| Compound | Case | Theory | Remark | Result |
|---|---|---|---|---|
| Ag occupying Al sites at a symmetric tilt boundary in CsCl-type NiAl (Σ = 5, boundary plane (310), tilt axis [001]) | boundary loaded with 1.29 solute atoms per nm² | r2SCAN + Landauer transport | this method missed its lab check on pure metals' clean boundaries; may not be converged | specific resistance added to the clean boundary's 0.004 fΩ m²; specific resistance 0.579 fΩ m²; mean electron reflection probability 36.7 %; Landauer conductance per area 0.6339 ×10¹⁵ S/m² |
| Al at the Σ9 (221)[1-10] symmetric tilt grain boundary in fcc Cu | substituting for Cu, 2.61 solute atoms per nm² | PBEsol + Landauer transport | the same calculation in r2SCAN missed its lab check on pure metals' clean boundaries; the solute hardly binds there; the solute's site lies off the boundary plane; may not be converged | specific resistance added to the clean boundary's 0.023 fΩ m²; specific resistance 0.269 fΩ m²; mean electron reflection probability 23.5 %; Landauer conductance per area 0.8722 ×10¹⁵ S/m² |
| Ta-decorated Σ5 (210)[001] symmetric tilt grain boundary in bcc Mo | substitutional solute on the Mo site, 1.13 atoms nm⁻² | LAK + Landauer transport | the same calculation in r2SCAN missed its lab check on pure metals' clean boundaries; may not be converged | specific resistance added to the clean boundary's -0.007 fΩ m²; specific resistance 0.984 fΩ m²; mean electron reflection probability 53.5 %; Landauer conductance per area 0.5430 ×10¹⁵ S/m² |
| Zn at the Σ7 (21-30)[0001] symmetric tilt grain boundary in hcp Ru | substituting for Ru, 1.64 solute atoms per nm² | PBEsol + Landauer transport | the same calculation in r2SCAN missed its lab check on pure metals' clean boundaries; may not be converged | specific resistance added to the clean boundary's 0.133 fΩ m²; specific resistance 0.713 fΩ m²; mean electron reflection probability 51.0 %; Landauer conductance per area 0.7151 ×10¹⁵ S/m² |
| P in fcc Rh (at the Σ3 (112)[1-10] STGB) | interstitial, 5.65 solute atoms/nm² | PBEsol + Landauer transport | the same calculation in r2SCAN missed its lab check on pure metals' clean boundaries; may not be converged | specific resistance added to the clean boundary's 0.099 fΩ m²; specific resistance 0.485 fΩ m²; mean electron reflection probability 52.7 %; Landauer conductance per area 1.087 ×10¹⁵ S/m² |
| Ru-site Al in the asymmetrical (1 -4 1)/(-11 -4 5) GB (Σ27, 35.4°) of RuAl with the CsCl structure | areal antisite concentration of 1.77 nm⁻², lowest-energy geometry obtained | r2SCAN + Landauer transport | this method missed its lab check on pure metals' clean boundaries; includes any change in the boundary's own structure | specific resistance added to the clean boundary's -0.062 fΩ m² |